Calculated properties

formula	space group	case	method	result
(101̄1) FePt₄ surface	R3̄m	9.4 Å film	r²SCAN	net magnetization 0.8 μB/atom
Pd₇In	Fm3̄m	Pb replacing In (PbIn), 1 in 4	GGA-PBEsol	N(E) within ~0.4 eV of E_F 1.178 states/eV per atom